First-principles data

We ran DFT (LDA) on AgTlI2 in I4/mcm, tetragonal and found that its calculated band gap is 1.4 eV.

When Cu3Ni in Pmm2, orthorhombic (in the Cu3Al lattice) is calculated with DFT-r2SCAN, the mean distance to the closest neighbouring atom is 2.527 angstrom and the mean bond length between the Ni site and its 12 nearest neighbours is 2.583 angstrom.